{"compound": "polar orthorhombic (Pca21) Hf0.5Zr0.5O2 with Sn on 18.8% of the cation sites", "system": "stress-free, one quasi-random Hf13Zr13Sn6O64 cell, uniform polarization reversal with the polar and spacer layers swapping roles", "method": "LDA", "remark": "the same calculation in r2SCAN+rVV10 missed its lab check; real films switch at far lower fields", "intrinsic Ec from the steepest slope of the path (forward) [MV/cm]": 12.2, "homogeneous-switching coercive field from the path's steepest slope, backward [MV/cm]": 13.2}
{"compound": "wurtzite Ga0.75Sc0.25N with 12.5% Gd on the cation sublattice", "system": "stress-free, one quasi-random Ga30Sc12Gd6N48 cell, uniform polarization reversal through the layered hexagonal structure", "method": "r2SCAN+rVV10", "remark": "this method missed its lab check; real films switch at far lower fields", "intrinsic Ec from the steepest slope of the path (forward) [MV/cm]": 19.1, "homogeneous-switching coercive field from the path's steepest slope, backward [MV/cm]": 19.4}
{"compound": "Mg and Zr co-doped wurtzite GaN (12.5% and 12.5% of cation sites, respectively)", "system": "stress-free, one quasi-random Ga36Mg6Zr6N48 cell, uniform polarization reversal through the layered hexagonal structure", "method": "r2SCAN+rVV10", "remark": "this method missed its lab check; real films switch at far lower fields", "intrinsic Ec from the steepest slope of the path (forward) [MV/cm]": 24.8, "homogeneous-switching coercive field from the path's steepest slope, backward [MV/cm]": 25.8}
{"compound": "Pca2₁ HfO2 with Zr on 50% of cation sites, the dopants filling neighbouring cation planes one after another along a", "system": "stress-free, Hf16Zr16O64 cell, uniform polarization reversal through the tetragonal structure", "method": "r2SCAN", "remark": "the same calculation in r2SCAN+rVV10 missed its lab check; real films switch at far lower fields", "intrinsic Ec from the steepest slope of the path (forward) [MV/cm]": 14.2, "homogeneous-switching coercive field from the path's steepest slope, backward [MV/cm]": 14.3}
{"compound": "polar orthorhombic (Pca21) Hf0.25Zr0.75O2 with uncompensated vacancies on 3.12% of the O sites", "system": "stress-free, one quasi-random Zr24Hf8O62 cell, uniform polarization reversal with oxygen crossing the cation planes, through Pbcm", "method": "r2SCAN", "remark": "the same calculation in r2SCAN+rVV10 missed its lab check; real films switch at far lower fields", "intrinsic Ec from the steepest slope of the path (forward) [MV/cm]": 14.5, "homogeneous-switching coercive field from the path's steepest slope, backward [MV/cm]": 14.3}
{"compound": "polar orthorhombic (Pca21) HfO2", "system": "(001) film at +2% biaxial strain, uniform polarization reversal with the polar and spacer layers swapping roles", "method": "r2SCAN+rVV10", "remark": "this method missed its lab check; the path passes a structure below both polar states; real films switch at far lower fields", "intrinsic Ec from the steepest slope of the path (forward) [MV/cm]": 38.8, "homogeneous-switching coercive field from the path's steepest slope, backward [MV/cm]": 23.4}
{"compound": "wurtzite AlN with Ca on 8.33% of the cation sites and Ti on 8.33% of the cation sites", "system": "stress-free, one quasi-random Al40Ca4Ti4N48 cell, uniform polarization reversal through the layered hexagonal structure", "method": "r2SCAN", "remark": "the same calculation in r2SCAN+rVV10 missed its lab check; real films switch at far lower fields", "intrinsic Ec from the steepest slope of the path (forward) [MV/cm]": 25.3, "homogeneous-switching coercive field from the path's steepest slope, backward [MV/cm]": 23.8}
{"compound": "wurtzite AlN with 2.08% B on the cation sublattice", "system": "stress-free, one quasi-random Al47BN48 cell, uniform polarization reversal through the layered hexagonal structure", "method": "PBEsol", "remark": "the same calculation in r2SCAN+rVV10 missed its lab check; real films switch at far lower fields", "intrinsic Ec from the steepest slope of the path (forward) [MV/cm]": 28.9, "homogeneous-switching coercive field from the path's steepest slope, backward [MV/cm]": 28.7}
{"compound": "La- and Ta-codoped o-HfO2 (Pca2₁), La at 12.5% and Ta at 12.5% of the cation sublattice", "system": "stress-free, one quasi-random Hf24La4Ta4O64 cell, uniform polarization reversal with oxygen crossing the cation planes, through Pbcm", "method": "r2SCAN+rVV10", "remark": "this method missed its lab check; the polar phase is strongly distorted; real films switch at far lower fields", "intrinsic Ec from the steepest slope of the path (forward) [MV/cm]": 13.0, "homogeneous-switching coercive field from the path's steepest slope, backward [MV/cm]": 15.7}
{"compound": "Pca2₁ HfO2 with 6.25% Sc on cation sites, compensated by vacancies on 1.56% of O sites", "system": "stress-free, one quasi-random Hf30Sc2O63 cell, uniform polarization reversal with the polar and spacer layers swapping roles", "method": "r2SCAN+rVV10", "remark": "this method missed its lab check; another path to the same state is lower; real films switch at far lower fields", "intrinsic Ec from the steepest slope of the path (forward) [MV/cm]": 18.0, "homogeneous-switching coercive field from the path's steepest slope, backward [MV/cm]": 16.5}
{"compound": "Pca21-phase HfO2 doped with 6.25% Al and 3.12% Si (cation-site basis) and containing 1.56% compensating O vacancies (O-site basis)", "system": "stress-free, one quasi-random Hf29Al2SiO63 cell, uniform polarization reversal with oxygen crossing the cation planes, through Pbcm", "method": "r2SCAN+rVV10", "remark": "this method missed its lab check; real films switch at far lower fields", "intrinsic Ec from the steepest slope of the path (forward) [MV/cm]": 22.5, "homogeneous-switching coercive field from the path's steepest slope, backward [MV/cm]": 16.2}
{"compound": "Pca2₁ Hf0.5Zr0.5O2 with 3.12% Ca on cation sites, compensated by vacancies on 1.56% of O sites", "system": "(111) film at -3% biaxial strain, one quasi-random Zr16Hf15CaO63 cell, uniform polarization reversal through the tetragonal structure", "method": "r2SCAN", "remark": "the same calculation in r2SCAN+rVV10 missed its lab check; real films switch at far lower fields", "intrinsic Ec from the steepest slope of the path (forward) [MV/cm]": 13.4, "homogeneous-switching coercive field from the path's steepest slope, backward [MV/cm]": 11.5}
{"compound": "La,F-codoped polar orthorhombic Hf0.5Zr0.5O2 (Pca2₁) with La on 12.5% of cation sites and F on 6.25% of anion sites", "system": "stress-free, one quasi-random Hf14Zr14La4O60F4 cell, uniform polarization reversal through the tetragonal structure", "method": "r2SCAN+rVV10", "remark": "this method missed its lab check; the tetragonal structure is distorted; real films switch at far lower fields", "intrinsic Ec from the steepest slope of the path (forward) [MV/cm]": 12.0, "homogeneous-switching coercive field from the path's steepest slope, backward [MV/cm]": 6.0}
{"compound": "titanium-doped Hf0.5Zr0.5O2 in the polar Pca2_1 phase, Ti on 6.25% of cation sites", "system": "(111) film at -2% biaxial strain, one quasi-random Hf15Zr15Ti2O64 cell, uniform polarization reversal through the tetragonal structure", "method": "r2SCAN+rVV10", "remark": "this method missed its lab check; real films switch at far lower fields", "intrinsic Ec from the steepest slope of the path (forward) [MV/cm]": 11.2, "homogeneous-switching coercive field from the path's steepest slope, backward [MV/cm]": 10.2}
{"compound": "polar orthorhombic (Pca21) Hf0.5Zr0.5O2 with Ga on 6.25% of the cation sites and Ta on 6.25% of the cation sites", "system": "stress-free, one quasi-random Hf14Zr14Ga2Ta2O64 cell, uniform polarization reversal with the polar and spacer layers swapping roles", "method": "r2SCAN+rVV10", "remark": "this method missed its lab check; another path to the same state is lower; real films switch at far lower fields", "intrinsic Ec from the steepest slope of the path (forward) [MV/cm]": 12.2, "homogeneous-switching coercive field from the path's steepest slope, backward [MV/cm]": 10.7}
{"compound": "polar orthorhombic (Pca21) HfO2 with Al on 6.25% of the cation sites and Ta on 6.25% of the cation sites", "system": "stress-free, one quasi-random Hf28Al2Ta2O64 cell, uniform polarization reversal with oxygen crossing the cation planes, through Pbcm", "method": "r2SCAN", "remark": "the same calculation in r2SCAN+rVV10 missed its lab check; real films switch at far lower fields", "intrinsic Ec from the steepest slope of the path (forward) [MV/cm]": 17.3, "homogeneous-switching coercive field from the path's steepest slope, backward [MV/cm]": 17.7}
{"compound": "Pca2₁ ZrO2 with 6.25% Gd on cation sites, compensated by vacancies on 1.56% of O sites", "system": "stress-free, one quasi-random Zr30Gd2O63 cell, uniform polarization reversal with oxygen crossing the cation planes, through Pbcm", "method": "PBEsol", "remark": "the same calculation in r2SCAN+rVV10 missed its lab check; real films switch at far lower fields", "intrinsic Ec from the steepest slope of the path (forward) [MV/cm]": 16.0, "homogeneous-switching coercive field from the path's steepest slope, backward [MV/cm]": 14.6}
{"compound": "wurtzite AlN with B on 16.7% of the cation sites", "system": "stress-free, one quasi-random Al40B8N48 cell, uniform polarization reversal through the layered hexagonal structure", "method": "LDA", "remark": "the same calculation in r2SCAN+rVV10 missed its lab check; real films switch at far lower fields", "intrinsic Ec from the steepest slope of the path (forward) [MV/cm]": 33.2, "homogeneous-switching coercive field from the path's steepest slope, backward [MV/cm]": 31.5}
{"compound": "germanium-doped ZrO2 in the polar Pca2_1 phase, Ge on 6.25% of cation sites", "system": "(111) film at +2% biaxial strain, one quasi-random Zr30Ge2O64 cell, uniform polarization reversal with oxygen crossing the cation planes, through Pbcm", "method": "LDA", "remark": "the same calculation in r2SCAN+rVV10 missed its lab check; the polar phase is strongly distorted; real films switch at far lower fields", "intrinsic Ec from the steepest slope of the path (forward) [MV/cm]": 21.3, "homogeneous-switching coercive field from the path's steepest slope, backward [MV/cm]": 17.0}
{"compound": "polar orthorhombic (Pca21) ZrO2 with La on 6.25% of the cation sites, Ti on 3.12% of the cation sites and compensating vacancies on 1.56% of the O sites", "system": "stress-free, one quasi-random Zr29La2TiO63 cell, uniform polarization reversal with oxygen crossing the cation planes, through Pbcm", "method": "r2SCAN", "remark": "the same calculation in r2SCAN+rVV10 missed its lab check; real films switch at far lower fields", "intrinsic Ec from the steepest slope of the path (forward) [MV/cm]": 13.8, "homogeneous-switching coercive field from the path's steepest slope, backward [MV/cm]": 13.0}
{"compound": "wurtzite Al0.67Sc0.33N with La on 16.7% of the cation sites", "system": "(0001) film at -3% biaxial strain, one quasi-random Al24Sc16La8N48 cell, uniform polarization reversal through the layered hexagonal structure", "method": "PBEsol", "remark": "the same calculation in r2SCAN+rVV10 missed its lab check; real films switch at far lower fields", "intrinsic Ec from the steepest slope of the path (forward) [MV/cm]": 36.2, "homogeneous-switching coercive field from the path's steepest slope, backward [MV/cm]": 38.0}
{"compound": "wurtzite AlN with 33.3% In on the cation sublattice", "system": "(0001) film at -1% biaxial strain, one quasi-random Al32In16N48 cell, uniform polarization reversal through the layered hexagonal structure", "method": "r2SCAN", "remark": "the same calculation in r2SCAN+rVV10 missed its lab check; real films switch at far lower fields", "intrinsic Ec from the steepest slope of the path (forward) [MV/cm]": 47.6, "homogeneous-switching coercive field from the path's steepest slope, backward [MV/cm]": 48.0}
{"compound": "Pca2₁ Hf0.5Zr0.5O2 with 3.12% Mg on cation sites, compensated by vacancies on 1.56% of O sites", "system": "(111) film at 0% biaxial strain, one quasi-random Zr16Hf15MgO63 cell, uniform polarization reversal with oxygen crossing the cation planes, through Pbcm", "method": "LDA", "remark": "the same calculation in r2SCAN+rVV10 missed its lab check; real films switch at far lower fields", "intrinsic Ec from the steepest slope of the path (forward) [MV/cm]": 17.1, "homogeneous-switching coercive field from the path's steepest slope, backward [MV/cm]": 16.7}
{"compound": "Zn,O-codoped wurtzite GaN with 8.33% of the cation sites occupied by Zn and 8.33% of the anion sites by O", "system": "stress-free, one quasi-random Ga44Zn4N44O4 cell, uniform polarization reversal through the layered hexagonal structure", "method": "r2SCAN+rVV10", "remark": "this method missed its lab check; real films switch at far lower fields", "intrinsic Ec from the steepest slope of the path (forward) [MV/cm]": 38.8, "homogeneous-switching coercive field from the path's steepest slope, backward [MV/cm]": 38.8}
{"compound": "wurtzite GaN with Sc on 33.3% of the cation sites", "system": "(0001) film at 0% biaxial strain, one quasi-random Ga32Sc16N48 cell, uniform polarization reversal through the layered hexagonal structure", "method": "LDA", "remark": "the same calculation in r2SCAN+rVV10 missed its lab check; real films switch at far lower fields", "intrinsic Ec from the steepest slope of the path (forward) [MV/cm]": 25.0, "homogeneous-switching coercive field from the path's steepest slope, backward [MV/cm]": 25.0}
{"compound": "Pca21-phase HfO2 doped with 3.12% Al and 3.12% Gd (cation-site basis) and containing 1.56% compensating O vacancies (O-site basis)", "system": "stress-free, one quasi-random Hf30AlGdO63 cell, uniform polarization reversal with oxygen crossing the cation planes, through Pbcm", "method": "r2SCAN", "remark": "the same calculation in r2SCAN+rVV10 missed its lab check; real films switch at far lower fields", "intrinsic Ec from the steepest slope of the path (forward) [MV/cm]": 16.3, "homogeneous-switching coercive field from the path's steepest slope, backward [MV/cm]": 15.9}
{"compound": "Pca21-phase HfO2 doped with 12.5% Al and 6.25% Ti (cation-site basis) and containing 3.12% compensating O vacancies (O-site basis)", "system": "stress-free, one quasi-random Hf26Al4Ti2O62 cell, uniform polarization reversal with oxygen crossing the cation planes, through Pbcm", "method": "r2SCAN", "remark": "the same calculation in r2SCAN+rVV10 missed its lab check; the polar phase is strongly distorted; real films switch at far lower fields", "intrinsic Ec from the steepest slope of the path (forward) [MV/cm]": 16.6, "homogeneous-switching coercive field from the path's steepest slope, backward [MV/cm]": 14.3}
{"compound": "polar orthorhombic (Pca21) Hf0.5Zr0.5O2 with Gd on 6.25% of the cation sites, Ti on 3.12% of the cation sites and compensating vacancies on 1.56% of the O sites", "system": "stress-free, one quasi-random Zr15Hf14Gd2TiO63 cell, uniform polarization reversal with oxygen crossing the cation planes, through Pbcm", "method": "LDA", "remark": "the same calculation in r2SCAN+rVV10 missed its lab check; real films switch at far lower fields", "intrinsic Ec from the steepest slope of the path (forward) [MV/cm]": 16.2, "homogeneous-switching coercive field from the path's steepest slope, backward [MV/cm]": 18.5}
{"compound": "Pca2₁ ZrO2 with 3.12% Ca on cation sites, compensated by vacancies on 1.56% of O sites", "system": "(111) film at +3% biaxial strain, one quasi-random Zr31CaO63 cell, uniform polarization reversal with the polar and spacer layers swapping roles", "method": "r2SCAN+rVV10", "remark": "this method missed its lab check; real films switch at far lower fields", "intrinsic Ec from the steepest slope of the path (forward) [MV/cm]": 5.3, "homogeneous-switching coercive field from the path's steepest slope, backward [MV/cm]": 5.4}
{"compound": "wurtzite Al0.67Sc0.33N with 8.33% La on the cation sublattice", "system": "(0001) film at -1% biaxial strain, one quasi-random Al28Sc16La4N48 cell, uniform polarization reversal through the layered hexagonal structure", "method": "LDA", "remark": "the same calculation in r2SCAN+rVV10 missed its lab check; real films switch at far lower fields", "intrinsic Ec from the steepest slope of the path (forward) [MV/cm]": 40.5, "homogeneous-switching coercive field from the path's steepest slope, backward [MV/cm]": 36.9}
{"compound": "Y- and Mo-codoped o-ZrO2 (Pca2₁), Y at 12.5% and Mo at 6.25% of the cation sublattice", "system": "stress-free, one quasi-random Zr26Y4Mo2O64 cell, uniform polarization reversal with oxygen crossing the cation planes, through Pbcm", "method": "r2SCAN", "remark": "the same calculation in r2SCAN+rVV10 missed its lab check; real films switch at far lower fields", "intrinsic Ec from the steepest slope of the path (forward) [MV/cm]": 16.3, "homogeneous-switching coercive field from the path's steepest slope, backward [MV/cm]": 16.5}
{"compound": "wurtzite Al0.83Sc0.17N with Gd on 2.08% of the cation sites", "system": "stress-free, one quasi-random Al39Sc8GdN48 cell, uniform polarization reversal through the layered hexagonal structure", "method": "r2SCAN", "remark": "the same calculation in r2SCAN+rVV10 missed its lab check; real films switch at far lower fields", "intrinsic Ec from the steepest slope of the path (forward) [MV/cm]": 22.3, "homogeneous-switching coercive field from the path's steepest slope, backward [MV/cm]": 22.6}